| Formula | System | Functional | Remark | Result |
|---|---|---|---|---|
| a-Al₂O₃ slab with 7.2 surface OH per nm² | reaction O-H* + Hf(NMe2)4 → O-Hf(NMe2)3* + HNMe2 (Hf(NMe2)4 = tetrakis(dimethylamido)hafnium) at a full inhibitor layer of acetylacetone (enol) (bound by Hacac + OH* → C5H7O2* + H2O; 3.6 per nm²), less one molecule per cell,, cell footprint 1.11 nm², gas pressure set to 10 Pa | transition-state theory on optB88-vdW//r2SCAN+rVV10 | not checked against measurements; an unconfirmed saddle; one patch of a glass that a learned potential made; the separated products may be too high; the slab has a lower form; with estimated vibrations | log10(net TOF / s⁻¹) at 150 °C, without competing reactions -12.7; log10(net TOF / s⁻¹) at 250 °C, without competing reactions -11.7; log10(net TOF / s⁻¹) at 350 °C, without competing reactions -11.1 |
| a-Si₃N₄ with an areal density of 4.3 per nm² for NH₂ and 4.3 per nm² for NH | reaction Hf(NEtMe)4 → HfC12H32N4* (in which the surface's N-Si bond parts; Hf(NEtMe)4 = tetrakis(ethylmethylamido)hafnium), cell footprint 2.33 nm², gas pressure set to 10 Pa | transition-state theory on r2SCAN+rVV10 | this method missed its lab check on sticking probabilities; its edge-sharing tetrahedra may be unusually reactive; one patch of a glass that a learned potential made; other bonds change too; the slab has a lower form; with estimated vibrations | log10(net TOF / s⁻¹) at 150 °C, without competing reactions -7.7; log10(net TOF / s⁻¹) at 250 °C, without competing reactions -7.2; log10(net TOF / s⁻¹) at 350 °C, without competing reactions -6.8; log10(net TOF / s⁻¹) at 450 °C, without competing reactions -6.5 |
| methylated amorphous SiO₂ with 2.8 Si-CH₃/nm² and 1.4 OH/nm² (model of SiOCH) | reaction Ru(tmm)(CO)3 → Ru(tmm)(CO)2* + CO (Ru(tmm)(CO)3 = tricarbonyl(trimethylenemethane)ruthenium) at a full inhibitor layer of benzoic acid (bound by PhCOOH + OH* → C7H5O2* + H2O; 0.7 per nm²), cell footprint 1.45 nm², gas pressure set to 10 Pa | transition-state theory on r2SCAN+rVV10 | not checked against measurements; one patch of a glass that a learned potential made; the slab may have a lower form; with estimated vibrations | log10(net TOF / s⁻¹) at 150 °C, without competing reactions -14.5; log10(net TOF / s⁻¹) at 250 °C, without competing reactions -11.8; log10(net TOF / s⁻¹) at 350 °C, without competing reactions -10.0 |
| clean tungsten (110) surface | reaction [C2H3O2]* + Ru(EtCp)2 → EtCp* + [C2H3O2]Ru(EtCp)* (Ru(EtCp)2 = bis(ethylcyclopentadienyl)ruthenium) at a full inhibitor layer of acetic acid (bound by AcOH → C2H3O2* + ½ H2; 7.4 per nm²), less one molecule per cell,, cell footprint 1.48 nm², gas pressure set to 10 Pa | transition-state theory on optB88-vdW//r2SCAN+rVV10 | not checked against measurements; from a constrained structure, not a true saddle; the final products' energy is unknown; with estimated vibrations | log10(net TOF / s⁻¹) at 150 °C, without competing reactions -75.4; log10(net TOF / s⁻¹) at 250 °C, without competing reactions -61.3; log10(net TOF / s⁻¹) at 350 °C, without competing reactions -51.7 |
| clean ruthenium (0001) surface | reaction [C2H2N3]H* + Hf(NMe2)4 → [C2H2N3]Hf(NMe2)3* + HNMe2 (Hf(NMe2)4 = tetrakis(dimethylamido)hafnium) at a full inhibitor layer of 1,2,4-triazole (bound by triazole → C2H3N3*; 3.8 per nm²), less one molecule per cell,, cell footprint 1.57 nm², gas pressure set to 10 Pa | transition-state theory on r2SCAN+rVV10 | not checked against measurements; from a constrained structure, not a true saddle; the separated products may be too high; the top may be a constrained point on the way into the layer; with estimated vibrations | log10(net TOF / s⁻¹) at 150 °C, without competing reactions 4.1; log10(net TOF / s⁻¹) at 250 °C, without competing reactions 3.7; log10(net TOF / s⁻¹) at 350 °C, without competing reactions 2.3 |
| bare (100) face of TiN | reaction [C4H9O3P]H* + MoCl5 → [C4H9O3P]MoCl4* + HCl at a full inhibitor layer of butylphosphonic acid (bound by BuPO3H2 → PC4H10O3* + ½ H2; 5.6 per nm²), cell footprint 1.78 nm², gas pressure set to 10 Pa | transition-state theory on optB88-vdW//r2SCAN+rVV10 | not checked against measurements; from a constrained structure, not a true saddle; the adsorbed precursor is ionized, so this holds only at about one per cell; the final products' energy is unknown; with estimated vibrations | log10(net TOF / s⁻¹) at 250 °C, without competing reactions -52.7; log10(net TOF / s⁻¹) at 400 °C, without competing reactions -41.5; log10(net TOF / s⁻¹) at 550 °C, without competing reactions -34.3 |
| a-HfO₂ slab with 6.7 surface OH per nm² | reaction O-H* + Hf(NMe2)4 → O-Hf(NMe2)3* + HNMe2 (Hf(NMe2)4 = tetrakis(dimethylamido)hafnium) at a full inhibitor layer of (dimethylamino)trimethylsilane (bound by SiMe3(NMe2) + H* → SiC3H9* + C2H7N; 2.5 per nm²), less one molecule per cell,, cell footprint 1.19 nm², gas pressure set to 10 Pa | transition-state theory on optB88-vdW//r2SCAN+rVV10 | not checked against measurements; from a constrained structure, not a true saddle; one patch of a glass that a learned potential made; with estimated vibrations | log10(net TOF / s⁻¹) at 150 °C, without competing reactions 4.1; log10(net TOF / s⁻¹) at 250 °C, without competing reactions 4.0; log10(net TOF / s⁻¹) at 350 °C, without competing reactions 2.9 |